According to HSE06 ΔSCF on r2SCAN+rVV10 geometries, an N atom (bonded to 2 H and N, and to Zr of the surface; donating an H bond to O) of intact adsorbed N2H4 on pristine monoclinic ZrO₂(1̄11) (coverage = 0.75/nm2) (remark: its lab check passed, but had no case like this) has a N 1s core-level binding energy (CLBE, from the surface's pre-adsorption vacuum level, aligned to one measured peak) of 406.36 eV. At the HSE06 ΔSCF on r2SCAN+rVV10 geometries level, an N atom (in H3N2; bonded to H and N, and to Ti of the surface; accepting an H bond from O) of the adsorbed product of the step N2H4 → NHNH2* + H* (N2H4 dissociates at a bond to H) on bare (110)-oriented surface of rutile-structured TiO₂ (coverage = 0.87/nm2) (remark: the product may have lower forms) shows a N 1s core-level binding energy (CLBE, from the surface's pre-adsorption vacuum level, aligned to one measured peak) of 404.39 eV. According to PBEsol ΔSCF on r2SCAN+rVV10 geometries, an N atom (in C2H6N; bonded to 2 C, and to Si of the surface) of reacted Ta(NMe2)5 (split into C8H24FN4Ta (with F from the slab, with no bond to the surface) and C2H6N (on Si)) on 2×1-reconstructed Si(100) slab with both atoms of every dimer singly F-terminated (coverage = 0.85/nm2) (remark: its lab check passed, but had no case like this; other products may be lower) has a N 1s core-level binding energy (CLBE, from the surface's pre-adsorption vacuum level, aligned to one measured peak) of 404.13 eV. At the HSE06 ΔSCF on r2SCAN+rVV10 geometries level, a surface N atom (bonded to 3 Al, and to Zn of the adsorbate; level with the adsorbate-free surface's top heavy atom) beside the adsorbed product of the step ZnEt2 → ZnEt* + Et* on bare AlN(10-10) (coverage 1.08 per nm²) (remark: its lab check passed, but had no case like this; the product may have lower forms) shows a N 1s core-level binding energy (CLBE, from the surface's pre-adsorption vacuum level, aligned to one measured peak) of 401.15 eV and a N 1s chemical shift referenced to the substrate's own N 1s line of 0.03 eV. According to r2SCAN ΔSCF on r2SCAN+rVV10 geometries, an N atom (in H6NSi3; bonded to 3 Si) of reacted trisilylamine (split into H6NSi3 (on N and Si) and 3 × H (on Si)) on clean β-Si₃N₄(0001) surface (coverage = 0.67/nm2) (remark: its lab check passed, but had no case like this; the surface is metastable, as it has a lower form; other products may be lower) has a N 1s core-level binding energy (CLBE, from the surface's pre-adsorption vacuum level, aligned to one measured peak) of 404.09 eV, a N 1s chemical shift referenced to the substrate's own N 1s line of 1.45 eV, a N 1s CLS in the initial-state approximation, relative to the substrate peak of 1.31 eV and a N 1s final-state shift vs. the substrate line of 0.14 eV. At the r2SCAN ΔSCF on r2SCAN+rVV10 geometries level, an N atom (bonded to 3 H, and to Ta of the surface) of intact adsorbed NH3 on distorted cubic TaN(100) without adsorbates (coverage = 0.65/nm2) (remark: its lab check passed, but had no case like this; the thin slab distorts; the surface is metastable, as it has a lower form; the slab is probably too thin, so it may be 0.4 eV off) shows a N 1s binding energy (referenced to the Fermi level, calibrated to one measured line) of 401.12 eV, a N 1s chemical shift referenced to the substrate's own N 1s line of 2.70 eV, a N 1s CLS in the initial-state approximation, relative to the substrate peak of 0.75 eV and a N 1s final-state shift vs. the substrate line of 1.95 eV. According to r2SCAN ΔSCF on r2SCAN+rVV10 geometries, an N atom (bonded to C and Mo, and to Mo of the surface; one of 2 alike) of intact adsorbed Mo(NtBu)2(NMe2)2 on bare (110)-oriented molybdenum surface (coverage = 0.65/nm2) (remark: its lab check passed, but had no case like this; at best metastable, as a reacted form is lower) has a N 1s binding energy (referenced to the Fermi level, calibrated to one measured line) of 396.77 eV. At the PBEsol ΔSCF on r2SCAN+rVV10 geometries level, an N atom (bonded to 2 C and Sb, and to Cu of the surface; one of 2 alike) of intact adsorbed Sb(NMe2)3 on bare (111)-oriented copper surface (coverage = 1.14/nm2) (remark: its lab check passed, but had no case like this) shows a N 1s binding energy (referenced to the Fermi level, calibrated to one measured line) of 397.65 eV. At the HSE06 ΔSCF level, an N atom (bonded to 1 H at 1.03 Å and 3 Si at 1.88 to 1.90 Å; bonded to the added H; 0.8 Å into the 4H-SiC from the interface) at interstitial H (charge +1; at the interface) in a stack of (112̄0) 4H-SiC with a nitrided SiO₂ dielectric (remark: atoms' shifts narrowly missed their lab check; one small model of the interface) shows a N 1s XPS peak position in binding energy (4H-SiC VBM at zero, calibrated to one measured peak) of 398.85 eV. At the r2SCAN ΔSCF on r2SCAN+rVV10 geometries level, an N atom (in C3H8N; bonded to 2 C, and to 2 Si of the surface) of the adsorbed product of the step Hf(NEtMe)4 → Hf(NEtMe)3* + NEtMe* on clean (0001) surface of α-quartz SiO₂, reconstructed into siloxane bridges (coverage = 0.70/nm2) (remark: its lab check passed, but had no case like this; the product may have lower forms) shows a N 1s core-level binding energy (CLBE, from the surface's pre-adsorption vacuum level, aligned to one measured peak) of 406.23 eV. According to HSE06 ΔSCF on r2SCAN+rVV10 geometries, an N atom (in C4H13N2Si; bonded to 2 C and Si) of the adsorbed product of the step SiH(NMe2)3 → SiH(NMe2)2* + NMe2* on clean (101̄0) surface of wurtzite ZnO (coverage = 0.75/nm2) (remark: its lab check passed, but had no case like this; the product may have lower forms) has a N 1s core-level binding energy (CLBE, from the surface's pre-adsorption vacuum level, aligned to one measured peak) of 404.60 eV. At the r2SCAN ΔSCF on r2SCAN+rVV10 geometries level, an N atom (in C4H13N2OTi; bonded to 2 C and Ti, and to Ta of the surface) of the adsorbed product of the step O-Ti(NMe2)3* + H2O → O-Ti(NMe2)2(OH)* + HNMe2 (earlier: Ti(NMe2)4 binds at O-H and loses NMe2 as HNMe2) on amorphous Ta₂O₅ bearing 4.7 OH groups per square nanometer (coverage = 0.79/nm2) (remark: its lab check passed, but had no case like this; one small patch, and a learned potential made the glass; the surface is metastable, as it has a lower form; the product may have lower forms) shows a N 1s core-level binding energy (CLBE, from the surface's pre-adsorption vacuum level, aligned to one measured peak) of 402.58 eV. At the r2SCAN ΔSCF on r2SCAN+rVV10 geometries level, a surface N atom (bonded to H and 3 Ti, and to Hf of the adsorbate; donating an H bond to I; 0.1 Å above the adsorbate-free surface's top heavy atom; one of 3 alike) beside intact adsorbed HfI4 on TiN(111), with a full layer of NH in the places of the next N (coverage 1.08 per nm²) (remark: its lab check passed, but had no case like this; an idealized termination) shows a N 1s binding energy (referenced to the Fermi level, calibrated to one measured line) of 396.88 eV, a N 1s chemical shift referenced to the substrate's own N 1s line of -0.34 eV, a N 1s CLS in the initial-state approximation, relative to the substrate peak of -0.77 eV and a N 1s final-state shift vs. the substrate line of 0.43 eV. According to PBEsol ΔSCF on r2SCAN+rVV10 geometries, an N atom (bonded to C and Mo, and to 2 Ru of the surface) of intact adsorbed Mo(NtBu)2(NMe2)2 on bare Ru(0001) (coverage 0.63 per nm²) (remark: its lab check passed, but had no case like this; partly dissociated, with a bond stretched by over 18%) has a N 1s binding energy (referenced to the Fermi level, calibrated to one measured line) of 397.38 eV. According to r2SCAN ΔSCF on r2SCAN+rVV10 geometries, an N atom (bonded to 3 Si, and to Hf of the surface) of intact adsorbed trisilylamine on bare monoclinic HfO2(-111) (coverage 0.76 per nm²) (remark: its lab check passed, but had no case like this; at best metastable, as a reacted form is lower) has a N 1s core-level binding energy (CLBE, from the surface's pre-adsorption vacuum level, aligned to one measured peak) of 403.23 eV. According to r2SCAN ΔSCF on r2SCAN+rVV10 geometries, an N atom (in C12H33N4Zr; bonded to H, 2 C and Zr; donating an H bond to O) of reacted Zr(NEtMe)4 (turned into C12H33N4Zr (with H from the slab, on O)) on amorphous Al₂O₃ bearing 7.2 OH groups per square nanometer (coverage = 0.45/nm2) (remark: its lab check passed, but had no case like this; one small patch, and a learned potential made the glass; the surface is metastable, as it has a lower form; other products may be lower) has a N 1s core-level binding energy (CLBE, from the surface's pre-adsorption vacuum level, aligned to one measured peak) of 404.64 eV. At the r2SCAN ΔSCF on r2SCAN+rVV10 geometries level, an N atom (in C8H19N2OW; bonded to C and W) of the adsorbed product of the step O-W(NtBu)2(NMe2)* + H2O → O-W(NtBu)2(OH)* + HNMe2 (earlier: W(NtBu)2(NMe2)2 binds at O-H and loses NMe2 as HNMe2) on amorphous InGaZnO₄ bearing 6.9 OH groups per square nanometer (coverage = 0.86/nm2) (remark: its lab check passed, but had no case like this; one small patch, and a learned potential made the glass; the surface is metastable, as it has a lower form; the product may have lower forms) shows a N 1s core-level binding energy (CLBE, from the surface's pre-adsorption vacuum level, aligned to one measured peak) of 402.37 eV. According to HSE06 ΔSCF on r2SCAN+rVV10 geometries, a surface N atom (bonded to 3 Ga, and to Al of the adsorbate; 0.1 Å above the adsorbate-free surface's top heavy atom) beside intact adsorbed AlMe3 on bare, unpassivated (101̄0) GaN (coverage = 1.01/nm2) (remark: its lab check passed, but had no case like this; partly dissociated, with a bond stretched by over 18%; at best metastable, as a reacted form is lower) has a N 1s core-level binding energy (CLBE, from the surface's pre-adsorption vacuum level, aligned to one measured peak) of 402.23 eV and a N 1s chemical shift referenced to the substrate's own N 1s line of 0.44 eV. At the r2SCAN ΔSCF on r2SCAN+rVV10 geometries level, an N atom (in C8H24N4Ta; bonded to 2 C and Ta; one of 4 alike) of the adsorbed product of the step O-H* + Ta(NMe2)5 → O-Ta(NMe2)4* + HNMe2 on OH/H-terminated Ge(100)-(2×1) (one of each per dimer, all OH on the same side of the dimer row) (coverage = 0.78/nm2) (remark: its lab check passed, but had no case like this; the product may have lower forms) shows a N 1s core-level binding energy (CLBE, from the surface's pre-adsorption vacuum level, aligned to one measured peak) of 402.50 eV. According to RPBE ΔSCF on r2SCAN+rVV10 geometries, an N atom (bonded to 2 C and Zr, and to W of the surface; one of 2 alike) of intact adsorbed ZrCp(NMe2)3 on bare (110)-oriented tungsten surface (coverage = 0.88/nm2) (remark: its lab check passed, but had no case like this; partly dissociated, with a bond stretched by over 18%) has a N 1s binding energy (referenced to the Fermi level, calibrated to one measured line) of 398.70 eV. At the r2SCAN ΔSCF on r2SCAN+rVV10 geometries level, an N atom (in C8H26N4Sn; bonded to H, 2 C and Sn; donating an H bond to O; N-C 1.47 Å, N-Sn 2.44 Å) of reacted Sn(NMe2)4 (turned into C8H26N4Sn (with H2 from the slab, on Ge)) on (OH + H)/Si₀.₅Ge₀.₅(100) (Si–OH and Ge–H on each dimer, alternate sides of the row) (coverage = 0.82/nm2) (remark: its lab check passed, but had no case like this; one random arrangement of the alloy; other products may be lower) shows a N 1s core-level binding energy (CLBE, from the surface's pre-adsorption vacuum level, aligned to one measured peak) of 404.34 eV.